At the DD-PBE0 on HSE06 geometries level, interstitial Ta in diamond cubic Si (Fd-3m) (charge +2, spin 3/2, about Td symmetry, nucleus: Si with 4 Si at 2.35 to 2.36 Å, 9.73 Å from the atom with the most spin, mean of 12 alike) (remark: sensitive to the k-mesh; the isotropic part lacks core polarization) shows a Si-29 contact hyperfine constant of -1.09 MHz and an anisotropic ²⁹Si hyperfine constant b (A∥ = a + 2b) of -0.14 MHz. At the DFT-HSE06 level, a carbon vacancy adjacent to a phosphorus-for-silicon substitution in 4H-silicon carbide (No. 186) (4H polytype, charge 0, spin 1/2, on the quasi-cubic site of C and the quasi-cubic site of Si, about Cs symmetry, nucleus: Si with 4 C at 1.88 to 1.89 Å, 3.06 Å from the atom with the most spin, mean of 2 alike) (remark: the isotropic part lacks core polarization) shows a Si-29 contact hyperfine constant of -30.5 MHz and an anisotropic ²⁹Si hyperfine constant b (A∥ = a + 2b) of -2.26 MHz.